[r²SCAN+U] Ag1 Co1 F6 In1 in P-31c: highest phonon frequency = 488 cm-1, highest longitudinal phonon frequency at gamma = 488 cm-1, mean phonon frequency = 239 cm-1, Debye temperature of the mean phonon frequency = 458 K, widest phonon gap = 36 cm-1, zero point energy = 44.4 meV/atom
[r²SCAN + SOC] double perovskite Sr2YSbO6, electrons: Seebeck coefficient at 600 K (doping 1e+18 per cm³) = -529 μV/K, Seebeck coefficient at 600 K (doping 1e+19 per cm³) = -337 μV/K, Seebeck coefficient at 600 K (doping 1e+20 per cm³) = -183 μV/K, Seebeck coefficient at 600 K (doping 1e+21 per cm³) = -83 μV/K
[DFT (r2SCAN)] Ag1 Al1 Cd2 S4 in I-42m: mean phonon frequency (Ag) = 66 cm-1, mean phonon frequency (Cd) = 97 cm-1, mean phonon frequency (Al) = 329 cm-1, mean phonon frequency (S) = 255 cm-1
[DFT (r2SCAN)] BaYF5 in C2/c (remark: without LO-TO splitting): highest zone-center phonon = 455 cm⁻¹
[PBEsol+U] La2Cu2O5 in Pbam: static dielectric constant = 27.8
[r²SCAN+U] F6 Ir1 Ni1 in R-3, at T = 600 K: median free path (heat carriers) = 14 nm, median speed (heat carriers) = 2.8 km/s, median lifetime (heat carriers) = 5.0 ps
[DFT (r2SCAN)] Zn3SeS2 in Cc: highest polar longitudinal frequency = 337 cm-1
[r²SCAN + SOC] Zn2NBr in Pna21, holes: highest power factor over relaxation time (300 K) = 22 ×10¹⁰ W/(m K² s), highest power factor over relaxation time (600 K) = 48 ×10¹⁰ W/(m K² s), highest power factor over relaxation time (900 K) = 62 ×10¹⁰ W/(m K² s)